amorphous-phase InGaZnO4, O atom (bonded to 1 In, 1 Ga and 2 Zn; 3.15 Å from the defect) at an O vacancy (charge 0; the missing O was bonded to 1 In, 1 Ga and 1 Zn; nearest metals In at 1.4 Å, Ga at 1.6 Å, Zn at 2.3 Å, Zn at 2.8 Å and Zn at 3.0 Å)
functional: LAK on r²SCAN geometries
remark: such values missed their lab check; a learned potential made the glass; the sign means little, as η is near 1
¹⁷O C_Q: -3.86 MHz